Relaxed structures from a DFT study of Si substituting for Co at the coincidence interface of Si-terminated CoSi2(111) with Ta-terminated WC-type TaN(0001)

They can include metastable forms and reference structures, such as a clean host or a free molecule. Learned potentials proposed many of the starting structures, and made any amorphous part.

A periodic cell (Co34N36Si71Ta48), relaxed in r2SCAN with the first 45 atoms held:
189
Lattice="9.3964 3.255 0 -7.5171 6.51 0 -0.1639 0.9145 26.5371" pbc="T T T"
Si 1.687 0.742 0.128
Si -0.131 4.011 0.103
Si 3.576 4.045 0.129
Si 7.318 3.988 0.099
Si -3.946 4.058 0.101
Si -2.024 7.272 0.135
Si 1.707 7.274 0.096
N 1.868 2.199 21.622
N -0.972 2.737 21.575
N 6.531 3.838 21.599
N 3.727 4.382 21.619
N 0.939 4.903 21.608
N -1.88 5.462 21.583
N -4.708 6.033 21.604
N 5.61 6.568 21.572
N -2.832 8.194 21.626
N 2.803 7.103 21.67
N -0.011 7.632 21.677
N 1.852 9.805 21.669
Ta 0.573 3.221 23.025
Ta 5.259 4.99 23.018
Ta -3.072 6.56 23.031
Ta -2.212 3.837 23.082
Ta 8.086 4.396 23.073
Ta 2.438 5.461 23.113
Ta -0.325 5.97 23.085
Ta -5.94 7.055 23.11
Ta 4.397 7.661 23.074
Ta -1.253 8.77 23.114
Ta 3.425 2.756 23.169
Ta 1.547 8.18 23.328
Si 5.187 3.729 25.204
Si 1.699 3.808 25.207
Si 3.328 7.011 25.234
Si -0.369 7.232 25.238
Si -4.138 7.261 25.209
Si 1.672 10.322 25.232
Si -2.219 3.852 25.54
Co -0.35 2.758 25.626
Co -2.204 6.015 25.647
Co 5.301 6.028 25.629
Co -5.937 5.936 25.697
Co 1.456 6.027 25.702
Co -0.284 9.345 25.703
Co 3.421 2.764 26.134
Si -0.159 1.922 1.57
Si -5.793 5.178 1.582
Si -2.022 5.189 1.578
Si 1.717 5.194 1.579
Si 5.476 5.203 1.568
Si -0.152 8.448 1.581
Si 3.615 1.965 1.788
Co -3.903 4.129 2.337
Co -0.152 4.109 2.337
Co 7.358 4.128 2.333
Co 1.724 7.375 2.34
Co 1.701 0.846 2.367
Co 3.606 4.17 2.378
Co -1.998 7.357 2.38
Si -2.031 3.054 3.132
Si 1.724 3.056 3.138
Si 5.498 3.063 3.142
Si -0.127 6.287 3.14
Si 3.613 6.341 3.141
Si 1.701 9.553 3.134
Si -3.903 6.305 3.154
Si -3.89 4.247 4.65
Si -0.129 4.223 4.648
Si 7.384 4.244 4.645
Si 1.752 0.977 4.671
Si 3.625 4.256 4.674
Si -2.01 7.496 4.679
Si 1.736 7.486 4.651
Co -2.013 3.178 5.42
Co 1.757 3.157 5.421
Co 5.505 3.181 5.423
Co -0.135 6.4 5.428
Co 3.626 6.444 5.42
Co 1.746 9.673 5.417
Co -3.882 6.431 5.45
Si -0.131 2.096 6.157
Si 3.638 2.112 6.217
Si 1.756 5.345 6.168
Si -5.768 5.366 6.184
Si -2.007 5.354 6.225
Si 5.508 5.365 6.181
Si -0.135 8.596 6.153
Si -1.992 3.283 7.7
Si 1.796 3.273 7.7
Si 5.508 3.297 7.705
Si -0.122 6.493 7.715
Si -3.836 6.577 7.723
Si 3.633 6.554 7.687
Si 1.756 9.797 7.7
Co -0.153 8.686 8.441
Co -0.108 2.241 8.456
Co 1.798 5.432 8.47
Co -5.709 5.51 8.506
Co 5.501 5.491 8.49
Co 3.672 2.235 8.556
Co -2.01 5.457 8.587
Si 7.398 4.374 9.137
Si 1.762 7.638 9.096
Si 1.773 1.193 9.243
Si -3.881 4.376 9.155
Si -0.079 4.415 9.291
Si 3.669 4.412 9.316
Si -1.996 7.645 9.327
Si -0.052 2.305 10.667
Si 1.819 5.584 10.714
Si -5.74 5.678 10.722
Si -0.13 8.78 10.691
Si 3.698 2.337 10.812
Si 5.563 5.547 10.752
Si -1.881 5.566 10.811
Co 1.855 7.796 11.311
Co 7.439 4.429 11.384
Co 1.741 1.372 11.676
Co -0.02 4.58 11.718
Co 3.761 4.534 11.805
Co -2.042 7.665 11.839
Si 1.866 3.532 12.143
Si 5.639 3.368 12.197
Si -4.051 6.691 12.163
Si 3.535 6.722 12.245
Si 0.102 6.874 12.217
Si 1.766 9.861 12.212
Si -3.568 4.336 12.285
Si -1.513 3.045 12.366
Ta 3.438 2.652 14.185
Ta 0.539 3.201 14.328
Ta 8.071 4.313 14.327
Ta 5.274 4.851 14.337
Ta 2.48 5.358 14.293
Ta -5.972 7.029 14.316
Ta 1.565 8.072 14.28
Ta -0.372 5.884 14.434
Ta -3.118 6.451 14.441
Ta -1.258 8.596 14.372
Ta -2.281 3.794 14.522
Ta 4.371 7.577 14.469
N 1.865 2.152 15.765
N 6.525 3.772 15.808
N 3.725 4.309 15.764
N 0.908 4.839 15.833
N 2.781 7.012 15.82
N -0.009 7.559 15.83
N -2.831 8.122 15.816
N 1.846 9.741 15.782
N -0.977 2.677 15.858
N -1.912 5.405 15.931
N -4.729 5.968 15.868
N 5.584 6.484 15.91
Ta 3.418 2.704 17.233
Ta 0.604 3.238 17.261
Ta -2.222 3.783 17.325
Ta 8.116 4.323 17.264
Ta 5.29 4.866 17.27
Ta 2.475 5.41 17.257
Ta -0.331 5.96 17.298
Ta -3.162 6.514 17.302
Ta -5.982 7.049 17.259
Ta 4.346 7.59 17.306
Ta 1.539 8.129 17.267
Ta -1.276 8.673 17.272
N 1.861 2.175 18.711
N -0.959 2.706 18.725
N 6.551 3.8 18.72
N 3.725 4.34 18.712
N 0.924 4.886 18.722
N -1.897 5.438 18.742
N -4.732 5.984 18.732
N 5.602 6.516 18.736
N 2.782 7.061 18.737
N -0.016 7.607 18.739
N -2.845 8.158 18.722
N 1.853 9.765 18.728
Ta 3.422 2.736 20.18
Ta 0.61 3.272 20.162
Ta -2.214 3.82 20.172
Ta 8.117 4.353 20.176
Ta 5.294 4.902 20.161
Ta 2.485 5.449 20.184
Ta -0.323 5.992 20.188
Ta -3.153 6.542 20.173
Ta -5.978 7.077 20.185
Ta 4.354 7.628 20.186
Ta 1.544 8.162 20.23
Ta -1.273 8.702 20.189

A periodic cell (Co34N36Si71Ta48), relaxed in r2SCAN with the first 45 atoms held:
189
Lattice="9.3964 3.255 0 -7.5171 6.51 0 -0.1639 0.9145 26.5371" pbc="T T T"
Si 1.687 0.742 0.128
Si -0.131 4.011 0.103
Si 3.576 4.045 0.129
Si 7.318 3.988 0.099
Si -3.946 4.058 0.101
Si -2.024 7.272 0.135
Si 1.707 7.274 0.096
N 1.868 2.199 21.622
N -0.972 2.737 21.575
N 6.531 3.838 21.599
N 3.727 4.382 21.619
N 0.939 4.903 21.608
N -1.88 5.462 21.583
N -4.708 6.033 21.604
N 5.61 6.568 21.572
N -2.832 8.194 21.626
N 2.803 7.103 21.67
N -0.011 7.632 21.677
N 1.852 9.805 21.669
Ta 0.573 3.221 23.025
Ta 5.259 4.99 23.018
Ta -3.072 6.56 23.031
Ta -2.212 3.837 23.082
Ta 8.086 4.396 23.073
Ta 2.438 5.461 23.113
Ta -0.325 5.97 23.085
Ta -5.94 7.055 23.11
Ta 4.397 7.661 23.074
Ta -1.253 8.77 23.114
Ta 3.425 2.756 23.169
Ta 1.547 8.18 23.328
Si 5.187 3.729 25.204
Si 1.699 3.808 25.207
Si 3.328 7.011 25.234
Si -0.369 7.232 25.238
Si -4.138 7.261 25.209
Si 1.672 10.322 25.232
Si -2.219 3.852 25.54
Co -0.35 2.758 25.626
Co -2.204 6.015 25.647
Co 5.301 6.028 25.629
Co -5.937 5.936 25.697
Co 1.456 6.027 25.702
Co -0.284 9.345 25.703
Co 3.421 2.764 26.134
Si -0.143 1.787 1.565
Si -2.003 5.053 1.569
Si 1.737 5.051 1.579
Si 5.499 5.058 1.566
Si -0.127 8.307 1.582
Si 3.617 8.299 1.577
Si 3.637 1.77 1.788
Co -0.129 3.949 2.333
Co -3.886 3.96 2.327
Co 7.385 3.96 2.329
Co 1.751 7.202 2.347
Co 3.637 3.984 2.367
Co -5.804 7.188 2.368
Co -1.965 7.187 2.386
Si -2.006 2.864 3.11
Si 1.752 2.862 3.125
Si 5.534 2.862 3.148
Si -3.878 6.102 3.137
Si 3.645 6.137 3.133
Si 1.731 9.353 3.14
Si -0.096 6.093 3.158
Si -3.846 3.884 4.633
Si -0.081 3.887 4.639
Si 7.436 3.876 4.635
Si 3.7 3.869 4.669
Si -5.726 7.115 4.66
Si -1.947 7.12 4.681
Si 1.803 7.118 4.659
Co -1.972 2.797 5.385
Co 1.817 2.783 5.398
Co 5.592 2.778 5.436
Co -3.838 6.036 5.418
Co 3.702 6.029 5.423
Co 1.793 9.273 5.428
Co -0.065 6.034 5.457
Si -0.08 1.708 6.065
Si 3.704 1.692 6.159
Si -1.95 4.944 6.185
Si 1.824 4.941 6.176
Si 5.585 4.937 6.203
Si -0.061 8.181 6.247
Si 3.694 8.186 6.182
Si -1.922 2.732 7.663
Si 1.892 2.727 7.674
Si 5.638 2.705 7.714
Si -3.792 5.946 7.697
Si 3.759 5.931 7.71
Si -0.038 5.97 7.745
Si 1.855 9.145 7.702
Co -0.019 1.601 8.304
Co -1.937 4.876 8.507
Co 1.876 4.887 8.474
Co 5.651 4.859 8.542
Co -3.72 8.12 8.457
Co 3.753 8.059 8.505
Co -0.018 8.12 8.626
Si -5.666 7.034 9.042
Si -0.018 3.753 9.112
Si 7.544 3.799 9.137
Si 3.754 3.77 9.245
Si -3.758 3.751 9.323
Si 1.877 7.006 9.323
Si -1.891 6.993 9.356
Si -0.02 1.491 10.541
Si -3.849 8.032 10.633
Si 1.899 4.784 10.717
Si -1.879 4.761 10.769
Si 5.641 4.778 10.8
Si 3.779 7.985 10.758
Si 0.012 7.904 10.857
Co 0.017 3.566 11.337
Co -5.685 6.952 11.273
Co 3.705 3.731 11.621
Co -3.672 3.634 11.8
Co 1.924 6.987 11.792
Co -1.774 6.757 11.91
Si -1.728 2.52 12.204
Si 1.832 2.494 12.217
Si 7.144 3.383 12.174
Si 0.189 5.562 12.197
Si -3.928 5.862 12.197
Si 3.808 5.888 12.173
Si 2.028 9.253 12.216
Si 4.941 2.206 12.482
Ta 0.498 3.37 14.289
Ta -2.277 3.916 14.33
Ta 5.256 4.959 14.264
Ta 2.397 5.502 14.323
Ta -5.961 7.136 14.262
Ta 4.344 7.672 14.264
Ta 3.366 2.839 14.408
Ta 8.098 4.395 14.385
Ta -3.139 6.668 14.435
Ta 1.499 8.184 14.435
Ta -0.408 6.116 14.492
Ta -1.239 8.764 14.484
N 1.813 2.251 15.796
N -1.009 2.799 15.804
N 3.72 4.449 15.812
N 0.877 4.957 15.842
N -4.742 6.04 15.794
N 5.58 6.589 15.767
N 2.769 7.113 15.82
N 1.857 9.831 15.827
N 6.538 3.893 15.864
N -1.94 5.511 15.891
N -0.029 7.684 15.941
N -2.87 8.249 15.887
Ta 4.341 7.667 17.245
Ta 3.398 2.792 17.283
Ta 0.582 3.324 17.255
Ta -2.239 3.868 17.262
Ta 8.108 4.414 17.277
Ta 5.282 4.962 17.252
Ta 2.466 5.496 17.269
Ta -0.354 6.035 17.319
Ta -3.18 6.585 17.294
Ta -5.991 7.123 17.253
Ta 1.538 8.211 17.314
Ta -1.293 8.761 17.326
N 1.844 2.228 18.719
N -0.976 2.773 18.714
N 6.543 3.869 18.728
N 3.72 4.408 18.723
N 0.912 4.94 18.727
N -1.914 5.483 18.733
N -4.739 6.029 18.716
N 5.597 6.577 18.706
N 2.788 7.117 18.737
N -2.858 8.208 18.744
N 1.85 9.827 18.74
N -0.024 7.66 18.766
Ta 3.416 2.767 20.192
Ta 0.602 3.303 20.161
Ta -2.221 3.849 20.158
Ta 8.112 4.386 20.177
Ta 5.291 4.938 20.158
Ta 2.481 5.481 20.189
Ta -0.329 6.019 20.194
Ta -3.159 6.567 20.172
Ta -5.981 7.105 20.185
Ta 4.354 7.656 20.172
Ta 1.543 8.191 20.241
Ta -1.278 8.732 20.203

A periodic cell (Co34N36Si71Ta48), relaxed in r2SCAN with the first 45 atoms held:
189
Lattice="9.3964 3.255 0 -7.5171 6.51 0 -0.1639 0.9145 26.5371" pbc="T T T"
Si 1.687 0.742 0.128
Si -0.131 4.011 0.103
Si 3.576 4.045 0.129
Si 7.318 3.988 0.099
Si -3.946 4.058 0.101
Si -2.024 7.272 0.135
Si 1.707 7.274 0.096
N 1.868 2.199 21.622
N -0.972 2.737 21.575
N 6.531 3.838 21.599
N 3.727 4.382 21.619
N 0.939 4.903 21.608
N -1.88 5.462 21.583
N -4.708 6.033 21.604
N 5.61 6.568 21.572
N -2.832 8.194 21.626
N 2.803 7.103 21.67
N -0.011 7.632 21.677
N 1.852 9.805 21.669
Ta 0.573 3.221 23.025
Ta 5.259 4.99 23.018
Ta -3.072 6.56 23.031
Ta -2.212 3.837 23.082
Ta 8.086 4.396 23.073
Ta 2.438 5.461 23.113
Ta -0.325 5.97 23.085
Ta -5.94 7.055 23.11
Ta 4.397 7.661 23.074
Ta -1.253 8.77 23.114
Ta 3.425 2.756 23.169
Ta 1.547 8.18 23.328
Si 5.187 3.729 25.204
Si 1.699 3.808 25.207
Si 3.328 7.011 25.234
Si -0.369 7.232 25.238
Si -4.138 7.261 25.209
Si 1.672 10.322 25.232
Si -2.219 3.852 25.54
Co -0.35 2.758 25.626
Co -2.204 6.015 25.647
Co 5.301 6.028 25.629
Co -5.937 5.936 25.697
Co 1.456 6.027 25.702
Co -0.284 9.345 25.703
Co 3.421 2.764 26.134
Si -0.241 1.818 1.563
Si -2.11 5.082 1.574
Si 1.635 5.082 1.584
Si 5.396 5.09 1.567
Si -0.228 8.343 1.583
Si 3.52 8.326 1.579
Si 3.496 1.813 1.788
Co -4.004 3.988 2.338
Co -0.256 3.983 2.339
Co 7.267 4.002 2.331
Co 1.628 7.242 2.344
Co 1.588 0.708 2.371
Co 3.51 4.024 2.365
Co -2.097 7.228 2.372
Si -2.145 2.901 3.135
Si 1.603 2.902 3.132
Si 5.388 2.909 3.123
Si -4.021 6.141 3.136
Si -0.242 6.135 3.143
Si 3.497 6.177 3.137
Si 1.588 9.397 3.14
Si 7.184 3.966 4.64
Si -4.105 3.954 4.65
Si -0.356 3.957 4.654
Si 3.41 3.959 4.66
Si -5.989 7.209 4.663
Si -2.212 7.212 4.67
Si 1.537 7.209 4.659
Co -2.248 2.867 5.435
Co 1.513 2.87 5.409
Co 5.301 2.885 5.396
Co -4.108 6.12 5.414
Co -0.351 6.116 5.438
Co 3.401 6.112 5.425
Co 1.524 9.376 5.422
Si 3.407 1.786 6.104
Si -0.376 1.778 6.176
Si -2.243 5.029 6.195
Si 1.509 5.029 6.207
Si 5.266 5.033 6.213
Si -0.362 8.288 6.173
Si 3.399 8.282 6.157
Si -2.357 2.843 7.723
Si 5.221 2.847 7.665
Si 1.392 2.851 7.681
Si -4.186 6.065 7.692
Si -0.429 6.096 7.73
Si 3.322 6.072 7.702
Si 1.436 9.353 7.702
Co 3.305 1.771 8.362
Co -0.504 1.77 8.501
Co -2.318 4.992 8.515
Co 1.436 4.987 8.55
Co 3.308 8.206 8.458
Co -0.445 8.282 8.474
Co 5.167 4.979 8.567
Si 3.296 3.883 9.148
Si -6.091 7.162 9.055
Si -2.349 7.187 9.169
Si -0.473 3.912 9.311
Si 7.051 3.904 9.298
Si 1.395 7.182 9.271
Si 5.187 7.164 9.276
Si 3.207 1.724 10.575
Si -0.531 1.743 10.745
Si -0.533 8.273 10.722
Si 3.256 8.251 10.666
Si -2.396 4.986 10.771
Si 1.274 5.046 10.758
Si 5.15 4.986 10.817
Co -6.138 7.138 11.277
Co -2.528 7.24 11.445
Co 1.254 7.176 11.648
Co 5.221 7.111 11.701
Co 6.952 3.832 11.787
Co -0.447 3.938 11.841
Si 3.102 4.216 12.149
Si -0.761 6.193 12.084
Si 1.389 2.525 12.25
Si -2.314 2.705 12.188
Si 4.996 2.817 12.154
Si -4.4 6.091 12.224
Si 1.477 9.422 12.214
Si 3.218 6.619 12.416
Ta 5.392 4.978 14.233
Ta 8.148 4.401 14.309
Ta -3.039 6.619 14.343
Ta -5.949 7.119 14.251
Ta -1.192 8.726 14.311
Ta 3.475 2.808 14.355
Ta -2.14 3.932 14.369
Ta -0.222 6.006 14.448
Ta 4.468 7.686 14.4
Ta 1.632 8.132 14.4
Ta 0.623 3.369 14.453
Ta 2.541 5.458 14.477
N 1.895 2.226 15.82
N -0.928 2.78 15.841
N 6.604 3.861 15.768
N 3.802 4.39 15.843
N -4.661 6.057 15.801
N 5.677 6.561 15.812
N -2.774 8.217 15.814
N 1.896 9.821 15.793
N 0.981 4.93 15.931
N -1.842 5.511 15.867
N 2.871 7.115 15.876
N 0.042 7.661 15.871
Ta 5.348 4.938 17.247
Ta 3.468 2.765 17.271
Ta 0.643 3.301 17.3
Ta -2.176 3.856 17.272
Ta 8.161 4.395 17.253
Ta 2.534 5.483 17.319
Ta -0.292 6.032 17.312
Ta -3.113 6.576 17.267
Ta -5.935 7.111 17.251
Ta 4.409 7.659 17.279
Ta 1.588 8.2 17.298
Ta -1.231 8.741 17.265
N 1.893 2.212 18.726
N -0.939 2.755 18.721
N 6.584 3.85 18.709
N 3.77 4.386 18.729
N 0.951 4.934 18.746
N -1.871 5.481 18.727
N -4.693 6.028 18.717
N 5.644 6.563 18.713
N 0.012 7.656 18.749
N -2.807 8.196 18.724
N 1.885 9.818 18.731
N 2.826 7.114 18.752
Ta 3.442 2.759 20.189
Ta 0.625 3.296 20.171
Ta -2.198 3.845 20.16
Ta 8.133 4.378 20.172
Ta 5.317 4.929 20.156
Ta 2.504 5.476 20.2
Ta -0.309 6.017 20.193
Ta -3.135 6.564 20.165
Ta -5.959 7.1 20.184
Ta 4.377 7.654 20.178
Ta 1.561 8.188 20.237
Ta -1.256 8.727 20.188

A slab (Co34N36Si71Ta48), relaxed in r2SCAN with the first 45 atoms held:
189
Lattice="9.3964 3.255 0 -7.5171 6.51 0 0 0 37.41" pbc="T T F"
N -0.974 2.744 13.722
N -3.788 3.32 13.722
N 6.529 3.841 13.749
N 0.934 4.908 13.749
N -1.882 5.469 13.722
N -4.71 6.039 13.749
N -0.03 0.044 13.817
N 4.682 1.687 13.768
N 1.865 2.205 13.768
N 3.722 4.386 13.768
N 2.799 7.108 13.817
N -0.016 7.635 13.817
Ta -1.312 1.146 15.223
Ta 0.571 3.227 15.17
Ta -2.215 3.844 15.227
Ta -5.002 4.412 15.223
Ta 5.255 4.995 15.17
Ta -0.329 5.974 15.223
Ta -3.073 6.565 15.17
Ta 1.574 0.55 15.258
Ta 6.261 2.263 15.258
Ta 3.423 2.759 15.314
Ta 2.434 5.465 15.258
Ta 1.544 8.184 15.473
Si -0.207 0.553 17.38
Si 5.188 3.728 17.352
Si 1.702 3.803 17.352
Si 3.328 7.006 17.38
Si -0.368 7.228 17.38
Si -4.138 7.257 17.352
Si -2.215 3.844 17.686
Co -0.345 2.753 17.779
Co 7.234 2.831 17.846
Co -5.937 5.933 17.846
Co -2.204 6.009 17.779
Co 1.456 6.023 17.846
Co 5.302 6.026 17.779
Co 3.423 2.759 18.279
Si 1.526 1.652 18.813
Si -0.294 4.922 18.784
Si 7.155 4.897 18.784
Si -4.108 4.968 18.784
Si 3.413 4.956 18.813
Si -2.187 8.18 18.813
Si 1.544 8.184 18.778
Si -2.518 2.203 4.501
Ta 1.55 0.576 6.503
Ta -1.258 1.117 6.492
Ta 6.243 2.216 6.51
Ta 3.408 2.763 6.502
Ta 0.605 3.303 6.506
Ta -2.212 3.864 6.484
Ta -5.036 4.388 6.509
Ta 5.284 4.924 6.487
Ta 2.473 5.462 6.503
Ta -0.341 6.029 6.503
Ta -3.146 6.57 6.5
Ta 1.558 8.181 6.509
N -0.011 0.035 7.982
N 4.677 1.674 7.975
N 1.859 2.218 7.975
N -0.958 2.76 7.97
N -3.786 3.305 7.971
N 6.554 3.839 7.973
N 3.722 4.383 7.977
N 0.92 4.93 7.975
N -1.898 5.487 7.974
N -4.724 6.016 7.976
N 2.794 7.103 7.98
N -0.022 7.641 7.979
Ta 1.543 0.59 9.414
Ta -1.274 1.129 9.407
Ta 6.243 2.217 9.414
Ta 3.424 2.759 9.411
Ta 0.604 3.301 9.406
Ta -2.215 3.845 9.398
Ta -5.035 4.388 9.411
Ta 5.3 4.929 9.402
Ta 2.483 5.474 9.413
Ta -0.333 6.015 9.41
Ta -3.155 6.558 9.406
Ta 1.543 8.184 9.425
N -0.024 0.042 10.879
N 4.678 1.678 10.865
N 1.86 2.214 10.865
N -0.965 2.755 10.856
N -3.783 3.305 10.856
N 6.554 3.843 10.861
N 3.732 4.386 10.865
N 0.92 4.93 10.861
N -1.897 5.472 10.856
N -4.722 6.017 10.862
N 2.793 7.104 10.879
N -0.017 7.643 10.879
Ta 1.541 0.589 12.332
Ta -1.28 1.123 12.32
Ta 6.244 2.214 12.332
Ta 3.423 2.759 12.332
Ta 0.607 3.297 12.305
Ta -2.215 3.844 12.299
Ta -5.039 4.396 12.321
Ta 5.297 4.929 12.304
Ta 2.485 5.475 12.332
Ta -0.325 6.014 12.321
Ta -3.152 6.562 12.305
Ta 1.544 8.184 12.377
Si -0.338 2.75 20.258
Si 7.19 2.763 20.269
Si -5.971 6.006 20.269
Si -2.202 6.014 20.259
Si 1.538 6.019 20.268
Si 5.298 6.024 20.26
Si 3.425 2.76 20.471
Co -4.085 4.933 21.032
Co -0.335 4.921 21.028
Co 7.179 4.934 21.03
Co 1.546 8.185 21.038
Co 1.51 1.653 21.071
Co 3.424 4.972 21.07
Co -2.179 8.163 21.069
Si -0.361 0.578 21.846
Si -2.213 3.844 21.83
Si 1.538 3.847 21.842
Si 5.31 3.849 21.839
Si -4.091 7.091 21.846
Si -0.31 7.08 21.841
Si 3.429 7.129 21.847
Si -0.331 4.927 23.348
Si 1.549 1.673 23.38
Si -4.089 4.928 23.356
Si 3.428 4.935 23.377
Si 7.183 4.932 23.352
Si -2.204 8.182 23.376
Si 1.546 8.189 23.362
Co -0.337 0.595 24.14
Co -2.209 3.843 24.123
Co 1.548 3.847 24.129
Co 5.308 3.844 24.124
Co -4.084 7.094 24.138
Co -0.327 7.091 24.13
Co 3.424 7.107 24.141
Si -0.331 2.762 24.897
Si 3.428 2.757 24.891
Si 7.185 2.756 24.886
Si -5.972 6.019 24.89
Si -2.208 6.009 24.896
Si 1.55 6.013 24.902
Si 5.305 6.015 24.882
Si -0.33 0.604 26.445
Si -2.217 3.845 26.417
Si 1.555 3.834 26.418
Si 5.309 3.842 26.427
Si -4.071 7.09 26.442
Si -0.319 7.102 26.421
Si 3.416 7.092 26.445
Co -0.335 2.783 27.212
Co 3.429 2.757 27.192
Co 7.189 2.753 27.188
Co -5.967 6.015 27.186
Co -2.179 6.005 27.213
Co 1.536 5.992 27.215
Co 5.31 6.014 27.186
Si 1.548 1.665 27.962
Si -4.09 4.936 27.956
Si -0.325 4.925 27.982
Si 3.441 4.925 27.965
Si 7.185 4.917 27.957
Si -2.213 8.189 27.963
Si 1.561 8.181 27.96
Si 3.442 2.749 29.483
Si -0.339 2.802 29.496
Si 7.193 2.768 29.482
Si -5.963 6.012 29.489
Si -2.162 6.006 29.494
Si 1.523 5.978 29.497
Si 5.298 6.007 29.482
Co -4.033 4.971 30.249
Co 1.49 1.69 30.256
Co 3.407 4.943 30.26
Co 7.216 4.939 30.25
Co 1.569 8.117 30.253
Co -2.206 8.152 30.258
Si -0.336 0.513 30.888
Si -2.309 3.782 30.905
Si 1.657 3.777 30.913
Si 5.311 3.842 30.897
Si -4.144 7.142 30.892
Si 3.502 7.128 30.89
Si -0.322 7.22 30.914

A slab (Co34N36Si71Ta48), relaxed in r2SCAN with the first 45 atoms held:
189
Lattice="9.3964 3.255 0 -7.5171 6.51 0 0 0 37.41" pbc="T T F"
N -0.974 2.744 13.722
N -3.788 3.32 13.722
N 6.529 3.841 13.749
N 0.934 4.908 13.749
N -1.882 5.469 13.722
N -4.71 6.039 13.749
N -0.03 0.044 13.817
N 4.682 1.687 13.768
N 1.865 2.205 13.768
N 3.722 4.386 13.768
N 2.799 7.108 13.817
N -0.016 7.635 13.817
Ta -1.312 1.146 15.223
Ta 0.571 3.227 15.17
Ta -2.215 3.844 15.227
Ta -5.002 4.412 15.223
Ta 5.255 4.995 15.17
Ta -0.329 5.974 15.223
Ta -3.073 6.565 15.17
Ta 1.574 0.55 15.258
Ta 6.261 2.263 15.258
Ta 3.423 2.759 15.314
Ta 2.434 5.465 15.258
Ta 1.544 8.184 15.473
Si -0.207 0.553 17.38
Si 5.188 3.728 17.352
Si 1.702 3.803 17.352
Si 3.328 7.006 17.38
Si -0.368 7.228 17.38
Si -4.138 7.257 17.352
Si -2.215 3.844 17.686
Co -0.345 2.753 17.779
Co 7.234 2.831 17.846
Co -5.937 5.933 17.846
Co -2.204 6.009 17.779
Co 1.456 6.023 17.846
Co 5.302 6.026 17.779
Co 3.423 2.759 18.279
Si 1.526 1.652 18.813
Si -0.294 4.922 18.784
Si 7.155 4.897 18.784
Si -4.108 4.968 18.784
Si 3.413 4.956 18.813
Si -2.187 8.18 18.813
Si 1.544 8.184 18.778
Si -0.641 4.382 4.502
Ta 1.558 0.586 6.505
Ta -1.275 1.13 6.509
Ta 6.252 2.228 6.505
Ta 3.43 2.745 6.502
Ta 0.621 3.288 6.49
Ta -2.233 3.839 6.486
Ta -5.045 4.376 6.503
Ta 5.287 4.932 6.501
Ta 2.484 5.473 6.511
Ta -0.332 6.035 6.491
Ta -3.155 6.558 6.508
Ta 1.538 8.198 6.51
N -0.024 0.043 7.981
N 4.675 1.676 7.977
N 1.869 2.206 7.978
N -0.962 2.754 7.972
N -3.795 3.298 7.975
N 6.556 3.841 7.976
N 3.737 4.389 7.976
N 0.922 4.932 7.975
N -1.904 5.475 7.972
N -4.722 6.017 7.976
N 2.797 7.1 7.981
N -0.018 7.657 7.983
Ta 1.542 0.588 9.414
Ta -1.275 1.13 9.411
Ta 6.243 2.216 9.414
Ta 3.423 2.76 9.412
Ta 0.606 3.301 9.403
Ta -2.216 3.844 9.399
Ta -5.036 4.389 9.411
Ta 5.302 4.929 9.407
Ta 2.483 5.473 9.415
Ta -0.334 6.016 9.408
Ta -3.153 6.557 9.407
Ta 1.544 8.184 9.426
N -0.024 0.041 10.88
N 4.677 1.679 10.866
N 1.86 2.213 10.865
N -0.964 2.756 10.856
N -3.784 3.306 10.857
N 6.554 3.842 10.862
N 3.732 4.386 10.866
N 0.919 4.93 10.861
N -1.896 5.472 10.856
N -4.722 6.017 10.862
N 2.793 7.103 10.88
N -0.017 7.643 10.879
Ta 1.541 0.589 12.332
Ta -1.28 1.123 12.321
Ta 6.244 2.214 12.332
Ta 3.423 2.759 12.332
Ta 0.607 3.297 12.304
Ta -2.215 3.844 12.299
Ta -5.038 4.396 12.322
Ta 5.297 4.929 12.305
Ta 2.485 5.475 12.332
Ta -0.325 6.014 12.32
Ta -3.152 6.562 12.305
Ta 1.544 8.184 12.377
Si -0.339 2.75 20.259
Si 7.19 2.763 20.269
Si -5.971 6.007 20.269
Si -2.202 6.015 20.259
Si 1.538 6.019 20.269
Si 5.298 6.024 20.26
Si 3.425 2.76 20.471
Co -4.085 4.933 21.032
Co -0.335 4.921 21.028
Co 7.178 4.934 21.031
Co 1.545 8.185 21.038
Co 1.51 1.654 21.071
Co 3.423 4.973 21.07
Co -2.179 8.163 21.07
Si -0.361 0.578 21.847
Si -2.213 3.844 21.831
Si 1.538 3.848 21.842
Si 5.309 3.85 21.84
Si -4.092 7.091 21.847
Si -0.311 7.08 21.842
Si 3.428 7.13 21.848
Si -0.332 4.928 23.349
Si 1.548 1.674 23.381
Si -4.09 4.928 23.357
Si 3.427 4.936 23.378
Si 7.182 4.933 23.353
Si -2.205 8.183 23.377
Si 1.545 8.19 23.363
Co -0.338 0.596 24.141
Co -2.21 3.844 24.124
Co 1.547 3.848 24.13
Co 5.307 3.845 24.126
Co -4.085 7.095 24.14
Co -0.328 7.092 24.131
Co 3.423 7.107 24.142
Si -0.333 2.762 24.898
Si 3.427 2.758 24.892
Si 7.184 2.757 24.888
Si -5.973 6.019 24.891
Si -2.209 6.009 24.898
Si 1.549 6.014 24.903
Si 5.304 6.016 24.884
Si -0.332 0.604 26.446
Si -2.218 3.845 26.418
Si 1.554 3.835 26.42
Si 5.308 3.842 26.428
Si -4.073 7.091 26.444
Si -0.32 7.103 26.422
Si 3.415 7.092 26.447
Co -0.337 2.783 27.213
Co 3.428 2.757 27.193
Co 7.187 2.754 27.19
Co -5.968 6.015 27.188
Co -2.181 6.006 27.214
Co 1.534 5.993 27.217
Co 5.309 6.014 27.188
Si 1.546 1.666 27.964
Si -4.092 4.936 27.958
Si -0.326 4.926 27.983
Si 3.44 4.925 27.966
Si 7.184 4.917 27.959
Si -2.214 8.19 27.965
Si 1.559 8.181 27.962
Si 3.441 2.749 29.485
Si -0.341 2.803 29.498
Si 7.191 2.769 29.484
Si -5.965 6.013 29.491
Si -2.163 6.006 29.496
Si 1.521 5.978 29.499
Si 5.296 6.007 29.483
Co 1.488 1.69 30.258
Co 3.406 4.944 30.261
Co 7.215 4.94 30.252
Co -4.035 4.972 30.251
Co 1.567 8.117 30.256
Co -2.208 8.152 30.26
Si -0.338 0.514 30.89
Si -2.313 3.781 30.908
Si 1.658 3.776 30.916
Si 5.31 3.842 30.899
Si -4.146 7.143 30.893
Si 3.5 7.128 30.892
Si -0.325 7.221 30.917
